compound; case; functional; remark; result
amorphous InGaZnO4; "O atom (bonded to 1 In, 1 Ga and 2 Zn; 3.38 Å from the defect) at an O vacancy (charge +2; the missing O was bonded to 2 In, 1 Ga and 1 Zn; nearest metals In at 2.3 Å, Zn at 2.4 Å, In at 2.5 Å, Ga at 2.8 Å and Zn at 3.3 Å)"; HSE06 on r2SCAN geometries; "such values missed their lab check; a learned potential made the glass"; quadrupole coupling C_Q of ¹⁷O 3.07 MHz
amorphous In-Ga-Zn oxide (In:Ga:Zn = 4:1:1); "O atom (bonded to 4 In; 3.15 Å from the defect) at an O vacancy holding one H (charge -1; as H on metal; the missing O was bonded to 4 In; nearest metals In at 1.8 Å, In at 2.0 Å, In at 2.6 Å, In at 2.8 Å and In at 3.4 Å)"; LAK on r2SCAN geometries; "such values missed their lab check; a learned potential made the glass; it may ionize in a larger cell; metals trap two of the electrons, and in HSE06 such forms are almost never as stable as charge +1"; quadrupole coupling C_Q of ¹⁷O 2.25 MHz
amorphous In-Ga-Zn oxide (In:Ga:Zn = 4:2:3); O atom (bonded to 4 In at 2.08 to 2.24 Å), defect-free, quenched sample 5; r2SCAN; "such values missed their lab check; a learned potential made the glass"; "quadrupole coupling C_Q of ¹⁷O 2.06 MHz; field-gradient asymmetry η 0.42"
amorphous Ga-Zn-O with Ga:Zn = 1:1; O atom (bonded to 2 Ga and 1 Zn at 1.81 to 1.98 Å), sample 1, generated by quenching, no defect introduced; LAK on r2SCAN geometries; "such values missed their lab check; a learned potential made the glass"; quadrupole coupling C_Q of ¹⁷O 4.59 MHz
amorphous phase of In-Ga-Zn-O with 1:1:2 cation stoichiometry; "O atom (bonded to 2 In and 1 Zn; 3.03 Å from the defect) at an O vacancy (charge 0; the missing O was bonded to 2 In and 1 Ga; nearest metals In at 2.0 Å, In at 2.4 Å, Ga at 2.6 Å, Zn at 3.1 Å and In at 3.8 Å)"; LAK on r2SCAN geometries; "such values missed their lab check; a learned potential made the glass"; quadrupole coupling C_Q of ¹⁷O 5.66 MHz
amorphous In-Ga-Zn oxide (In:Ga:Zn = 2:1:1); "O atom (bonded to 1 In, 1 Ga and 1 Zn; to 2 In, 1 Ga and 1 Zn without the defect; 3.09 Å from the defect) at interstitial H (charge -1; as H on metal; nearest metals Zn at 1.7 Å, In at 1.9 Å, In at 2.6 Å, Zn at 2.7 Å and In at 3.0 Å)"; LAK on r2SCAN geometries; "such values missed their lab check; a learned potential made the glass; usually not the lowest form at this charge"; quadrupole coupling C_Q of ¹⁷O 3.57 MHz
amorphous In-Zn-O with In:Zn = 1:3; O atom (bonded to 1 In and 3 Zn at 1.96 to 2.10 Å), sample 3, generated by quenching, no defect introduced; HSE06 on r2SCAN geometries; "such values missed their lab check; a learned potential made the glass"; quadrupole coupling C_Q of ¹⁷O 1.63 MHz
amorphous In-Zn-O with In:Zn = 5:1; "O atom (bonded to 3 In and 1 Zn; 2.61 Å from the defect) at an O vacancy holding one H (charge +1; as H on metal; the missing O was bonded to 4 In; nearest metals In at 2.2 Å, In at 2.3 Å, In at 2.5 Å, In at 2.7 Å and Zn at 2.9 Å)"; LAK on r2SCAN geometries; "such values missed their lab check; a learned potential made the glass"; quadrupole coupling C_Q of ¹⁷O -1.30 MHz
amorphous In-Ga-Zn oxide (In:Ga:Zn = 2:1:2); "O atom (bonded to 2 In and 1 Zn; 2.94 Å from the defect) at interstitial H (charge -1; as H on metal; nearest metals Zn at 1.7 Å, In at 1.8 Å, In at 2.4 Å, In at 3.1 Å and Zn at 3.6 Å)"; LAK on r2SCAN geometries; "such values missed their lab check; a learned potential made the glass; usually not the lowest form at this charge"; quadrupole coupling C_Q of ¹⁷O 4.94 MHz
a-In2O3; "O atom (bonded to 4 In; 3.34 Å from the defect) at an O vacancy (charge 0; the missing O was bonded to 3 In; nearest metals In at 1.8 Å, In at 1.8 Å, In at 2.5 Å, In at 3.4 Å and In at 3.7 Å)"; HSE06 on r2SCAN geometries; "such values missed their lab check; a learned potential made the glass"; quadrupole coupling C_Q of ¹⁷O -2.02 MHz
amorphous In-Zn-O with In:Zn = 2:1; "O atom (of a hydroxyl; neighbours In at 2.17 Å (which has 5 O), In at 2.19 Å (6 O); H at 0.991 Å; 0.99 Å from the defect) at interstitial H (charge +1; as a hydroxyl; nearest metals In at 2.4 Å, In at 2.7 Å, In at 2.8 Å, In at 2.9 Å and In at 3.3 Å)"; r2SCAN; "such values missed their lab check; a learned potential made the glass; the sign means little, as η is near 1"; "quadrupole coupling C_Q of ¹⁷O -5.22 MHz; field-gradient asymmetry η 0.98"
amorphous phase of In-Ga-Zn-O with 2:2:1 cation stoichiometry; "O atom (of a hydroxyl; neighbours Ga at 2.08 Å (which has 5 O), In at 2.23 Å (6 O), In at 2.33 Å (5 O); H at 0.973 Å; 0.97 Å from the defect) at interstitial H (charge +1; as a hydroxyl; nearest metals Ga at 2.5 Å, In at 2.7 Å, Ga at 2.8 Å, Zn at 2.8 Å and In at 2.9 Å)"; HSE06 on r2SCAN geometries; "such values missed their lab check; a learned potential made the glass"; "quadrupole coupling C_Q of ¹⁷O -6.58 MHz; field-gradient asymmetry η 0.16"
amorphous Ga-Zn-O with Ga:Zn = 2:1; O atom (bonded to 2 Ga and 1 Zn at 1.79 to 1.96 Å), sample 1, generated by quenching, no defect introduced; LAK on r2SCAN geometries; "such values missed their lab check; a learned potential made the glass"; quadrupole coupling C_Q of ¹⁷O 5.50 MHz
amorphous Ga-Zn-O with Ga:Zn = 1:2; "O atom (bonded to 1 Ga and 3 Zn; 3.07 Å from the defect) at an O vacancy (charge 0; the missing O was bonded to 2 Ga and 2 Zn; nearest metals Ga at 1.6 Å, Ga at 1.7 Å, Zn at 2.6 Å, Zn at 2.8 Å and Zn at 3.3 Å)"; LAK on r2SCAN geometries; "such values missed their lab check; a learned potential made the glass; includes a lasting rearrangement of the glass"; quadrupole coupling C_Q of ¹⁷O 2.49 MHz
a-Ga2O3; O atom (bonded to 3 Ga at 1.87 to 1.92 Å), sample 2, generated by quenching, no defect introduced; r2SCAN with semicore states; "such values missed their lab check; a learned potential made the glass"; quadrupole coupling C_Q of ¹⁷O 5.86 MHz
amorphous phase of In-Ga-Zn-O with 1:3:2 cation stoichiometry; O atom (bonded to 2 Ga and 1 Zn at 1.83 to 1.90 Å), sample 7, generated by quenching, no defect introduced; HSE06 on r2SCAN geometries; "such values missed their lab check; a learned potential made the glass"; quadrupole coupling C_Q of ¹⁷O 5.19 MHz
amorphous phase of In-Ga-Zn-O with 5:1:3 cation stoichiometry; "O atom (bonded to 2 In and 2 Zn; 3.31 Å from the defect) at an O vacancy holding one H (charge +1; as H on metal; the missing O was bonded to 1 Ga and 2 Zn; nearest metals Ga at 1.9 Å, Zn at 2.0 Å, Zn at 2.3 Å, In at 3.0 Å and Ga at 3.4 Å)"; HSE06 on r2SCAN geometries; "such values missed their lab check; a learned potential made the glass"; quadrupole coupling C_Q of ¹⁷O 1.77 MHz
amorphous phase of In-Ga-Zn-O with 3:1:2 cation stoichiometry; "O atom (bonded to 2 In and 1 Zn; 3.30 Å from the defect) at an O vacancy holding one H (charge -1; as H on metal; the missing O was bonded to 1 In, 1 Ga and 2 Zn; nearest metals Zn at 1.9 Å, Ga at 1.9 Å, Zn at 2.4 Å, In at 3.2 Å and Ga at 3.4 Å)"; LAK on r2SCAN geometries; "such values missed their lab check; a learned potential made the glass; it may ionize in a larger cell; metals trap two of the electrons, and in HSE06 such forms are almost never as stable as charge +1"; quadrupole coupling C_Q of ¹⁷O 4.44 MHz
amorphous phase of In-Ga-Zn-O with 10:1:1 cation stoichiometry; "O atom (bonded to 4 In; to 3 In without the defect; 3.55 Å from the defect) at an O vacancy holding one H (charge +1; as H on metal; the missing O was bonded to 3 In; nearest metals In at 2.1 Å, In at 2.3 Å, In at 2.4 Å, In at 2.9 Å and Zn at 3.2 Å)"; HSE06 on r2SCAN geometries; "such values missed their lab check; a learned potential made the glass"; quadrupole coupling C_Q of ¹⁷O 3.70 MHz
amorphous In-Ga oxide (In:Ga = 3:1); O atom (bonded to 4 In at 2.08 to 2.38 Å), defect-free, quenched sample 3; LAK on r2SCAN geometries; "such values missed their lab check; a learned potential made the glass"; quadrupole coupling C_Q of ¹⁷O 3.14 MHz